Simulation summary

slab model of the orthorhombic Pca21 HfO$_2$ (111) surface (free-standing, 5 cation layers), polar c axis, coverage of 3 H$_2$O per 45 Å² on each face
functional: r2SCAN on r2SCAN+rVV10 geometries
remark: the same calculation in r2SCAN+rVV10 missed its lab check; includes the effect of the field from its faces' net charge
total-energy change on adsorption per H$_2$O added to the pristine slab (negative if stabilizing): -1.341 eV

a free-standing (011) film of 12 cation layers cut from polar orthorhombic (Pca21) ZrO2, polar axis c, with 1 × (OH⁻ added on the positive face and H⁺ added on the negative face) per 38 Å² cell
functional: PBEsol on r2SCAN+rVV10 geometries
remark: not checked against measurements; rough, as the bare film leaves this phase
formation energy per pair of surface charges from the clean film and H$_2$O (negative when energetically favoured): -0.994 eV